Simulation summary

When the reaction SiH4(g) → SiH3* + H* (dissociative adsorption; SiH3 goes to the P atom and H to the In atom) at two top atoms that face each other across a trough (bare In and bare P) on pristine InP(110) (cell area 1.47 nm²) is calculated with r²SCAN+rVV10, the TS bond length of the new Si-P bond is 2.35 Å, the TS bond length of the new H-In bond is 1.83 Å and the TS bond length of the scissile Si-H bond is 2.04 Å.